With PBEsol, we obtain for a tetragonal ZrAl3(100) slab (4.0 Å slab) a workfunction of 4.02 eV. In the lab, ZrAl3 (phase not stated) shows a work function of 3.31 eV (1400 K, approximate). With PBE, we obtain for CuSn4AuBi4 (C2) a shortest interatomic contact of 2.794 Å. Calculations on the (0001) surface of K3P (P63/mmc) (5.1 Å film) with PBEsol yield an E_vac − E_CBM of 1.82 eV. Calculations on NiCuAl (P3m1) with PBEsol yield an a-axis lattice constant of 2.664 Å, a lattice parameter c of 11.68 Å, a density ρ of 6.904 g cm⁻³, a mean NN distance of 2.458 Å and a shortest interatomic contact of 2.422 Å. Calculations on an ultrathin sheet of alpha-TiBr3 (2-layer) with r2SCAN (remark: doubtful: the run may have ended in a false, metastable or unconverged electronic or spin state) yield a workfunction of 5.23 eV. Calculations on a (10-10) slab of GaAs (approximately 10 Å thick, with Sb on the outermost As sites) with HSE06@PBE yield a computed electronic band gap of 0.76 eV. With PBEsol, we obtain for a CuGaOS(11-20) slab (P3m1) (3.5 Å slab) a surface energy of 0.04 J/m^2. Calculations on Nb3S4 (P6_3/m) with r2SCAN yield an a-axis lattice constant of 9.628 Å and a lattice parameter c of 3.397 Å. Experiment gives it a = 9.581, c = 3.375 Å (hexagonal). With PBE+D3(BJ), we obtain for an ultrathin sheet of WMoTe4 (Pmn2_1) (2-layer) a cleavage energy of 0.60 J/m^2. Calculations on rutile-type IrO2 with PBEsol yield an a-axis lattice constant of 4.472 Å and a lattice parameter c of 3.153 Å. Experiment gives it a = 4.49, c = 3.14 Å (rutile). With revPBE+D3(BJ), we obtain for a CdP4(010) slab (P2_1/c) (10.2 Å slab) (remark: doubtful: it includes the strain energy of another functional's geometry) a surface energy of 1.19 J/m^2. Calculations on a Rh2O3(II)-type Al2O3(100) slab (3.5 Å slab) with SevenNet-l3i5+D3(BJ) (machine-learned potential) yield a surface energy of 1.80 J/m^2. As measured, Al2O3 (phase not stated) has a mean surface energy of 0.905 J/m² (polycrystal). Calculations on an anatase-type SnO2(001) slab (5.2 Å slab) with PBE yield a workfunction of 6.33 eV. As measured, SnO2 (P42/mnm) has a work function of 4.9 eV. Calculations on zinc-blende InP (F-43m) with PBE yield a longitudinal acoustic velocity (polycrystalline average) of 4.703 km s⁻¹, an aggregate shear-wave velocity V_S of 2.614 km s⁻¹ and a Debye temperature from elastic wave velocities of 290.9 K. Measurements on InP (F-43m) find a longitudinal speed of sound of 5.13 km/s (zincblende, 300 K), a transverse speed of sound of 3.103 km/s (zincblende, 300 K, one of two shear modes) and a Debye temperature of 321 K. Calculations on Cu2InAlO4 (C2/m) with PBEsol yield a modulus of rigidity (Hill average) of 54.09 GPa, a Young's modulus (Voigt–Reuss–Hill average) of 145.2 GPa and a Poisson's ratio ν_H in the Hill approximation of 0.342. With r2SCAN, we obtain for tetragonal PbTiO3 a computed largest energy gap near the Fermi level of 2.278 eV and a computed electronic gap between occupied and empty levels of 2.278 eV.